DFT-PBEsol predicts that CrRuFe$_{2}$P$_{4}$ (chromium ruthenium iron phosphide) [Pm] has a calculated E$_{g}$ of 0.00 eV. r²SCAN+D3(BJ) gives C$_{8}$H$_{6}$N$_{2}$O$_{2}$Se$_{4}$ [P$\bar{1}$] a calculated E$_{g}$ of 0.84 eV.